LiSO₃F (space group #12), under biaxial strain of +1.5% in the (001) plane, other dimensions fixed by rVV10 → total energy per atom referenced to zero strain 1.000 meV/atom, average in-plane normal stress (+ tensile, − compressive) 0.816 GPa
InGa₂PAs₂ (space group #156) by PBEsol → cell volume per atom 23.6 Å³/atom
Ga5AlN6 (space group Cmmm) by r2SCAN → cell volume per atom 9.2 Å³/atom
TiWCN (space group #109) by r2SCAN → N(E) within ~0.2 eV of EF 0.489 states/eV per atom
ReIn (space group #191) by PBEsol → C33 273.6 GPa, C44 49.70 GPa, Poisson's ratio (Hill) 0.306, longitudinal acoustic velocity (polycrystalline average) 4.645 km s⁻¹, vt (polycrystal) 2.456 km s⁻¹, Debye temperature ΘD from the average sound velocity 300.6 K
AgCdCl₃ (space group #12) by PBEsol → average electron effective mass 0.31 m₀
Nb2Cu (space group I4/mcm) by optB88-vdW → cell volume per atom 16.2 Å³/atom
Ba₆Sr₂MgCa₃ (space group #44), uniaxially strained by -0.75% along [100] by r2SCAN → softest optical mode frequency at q = 0 (negative if unstable) 22.11 cm^-1
Nb₃CrC₄ (space group #221) by SevenNet-0 (machine-learned potential) → shear modulus (VRH average) 129.7 GPa, E_Hill 341.6 GPa, maximum zone-centre phonon frequency ω_max of the modelled cell 494.7 cm^-1, mixing enthalpy with respect to Fm3̄m NbC and Fm3̄m CrC 101.1 meV/atom, Poisson's ratio (Hill) 0.317, longitudinal acoustic velocity (polycrystalline average) 8.220 km s⁻¹
TiAl₂Si (space group #139) by PBEsol (remark: without LO-TO splitting) → highest-frequency Γ mode without LO–TO splitting 389 cm^-1
Sr₆PbO₈ (space group #225) by MACE-MPA-0 (machine-learned potential) → B0 77 GPa
Zn2LaAs2 (space group P-3m1) by PBEsol → cell volume per atom 21.3 Å³/atom
RbZnAs (space group #194) by PET-OMat-S (machine-learned potential) → B0 28 GPa
SrZnBiH (space group P3m1) by MGGAC → theoretical band gap 1.37 eV
Ni₂AgSn₂ (space group #156) by r2SCAN → cell volume per atom 16.9 Å³/atom
In3GaAlAs5 (space group R3m) by PBEsol → cell volume per atom 26.0 Å³/atom
Sr₆SnGeNF (space group #216) by HSE06 → enthalpy of formation -1.15 eV per atom
Mo₃Ru₂Cu₃ (space group #38) by HSE06 → N(E) within ~0.2 eV of EF 0.585 states/eV per atom
Cs₅AuBr₄ (space group #139) by PBEsol → cell volume per atom 46.3 Å³/atom
AuC4N3 (space group Ima2) by GAM → ⟨ε∞⟩ 3.709, n_avg (long-wavelength limit, mean over directions) 1.926
PdPtGe (space group #129) by HSE06 → theoretical band gap 0.00 eV
MgPo (space group #216) by r2SCAN+rVV10+SOC → cell volume per atom 36.5 Å³/atom
AgNaSn₂Cl₆ (space group #146) by N12-SX → cell volume per atom 30.6 Å³/atom
InGa₂Al₂Sb₅ (space group #44) by PBEsol → longitudinal acoustic velocity (polycrystalline average) 4.153 km s⁻¹, vt (polycrystal) 2.339 km s⁻¹, Debye temperature ΘD from the average sound velocity 249.4 K
Zr2N2O (space group I4/mmm) by r2SCAN → lattice constant a 4.014 Å, lattice constant c 11.06 Å, D_calc 4.220 g/cm³, mean distance to the closest neighbouring atom 2.043 Å, distance from zirconium to the closest atom in its first coordination shell 1.964 Å, distance from zirconium to the furthest atom in its first coordination sphere 2.161 Å
ordered Si₀.₂₅Ge₀.₇₅ (space group #160), +3% (0001) biaxial strain by PBEsol → total energy per atom referenced to zero strain 20.62 meV/atom, average in-plane normal stress (+ tensile, − compressive) 4.672 GPa
Ga2Ge2O7 (space group C2/m) by LDA → directional harmonic mean hole mass ⟨1/mh*⟩⁻¹ 1.924 m₀
NaLiCo₂O₄ (space group #166), superlattice with 2/2 periodicity by PBEsol → enthalpy of formation -1.46 eV per atom
Zn3In2O6 (space group R3m), +1.5% biaxial strain in the (0001) plane by HSE06 → lattice constant a 3.458 Å, lattice constant c 41.36 Å, D_calc 6.067 g/cm³, mean distance to the closest neighbouring atom 2.010 Å, distance from indium to the closest atom in its first coordination shell 1.997 Å, distance from indium to the furthest atom in its first coordination sphere 2.241 Å
Y₂RhNi (space group #123) by PET-OMat-S (machine-learned potential) → softest optical mode frequency at q = 0 (negative if unstable) 81.47 cm^-1
Au₂AlBSe₄ (space group #82) by AM05 → cell volume per atom 21.9 Å³/atom
ordered Rb₀.₅K₀.₅O₃ (space group #12) by PBEsol → softest optical mode frequency at q = 0 (negative if unstable) 38.66 cm^-1